First-principles data

crystal  case  theory  remark  binding energy relative to separate adsorbed clusters of 2 and 2 atoms (positive if bound) [eV]
clean α-MoO3(010) surface with an adsorbed W_4 cluster  lowest form found, unreacted with the surface  HSE06+D3(BJ)//r2SCAN+rVV10  the same calculation in r2SCAN+rVV10 missed its lab check; an atom lies within the surface; includes a change of depth between the clusters; a larger cell may hold a lower, longer shape; rests on an intact structure that is metastable against reacting with the surface; the program warned about an electronic state  1.53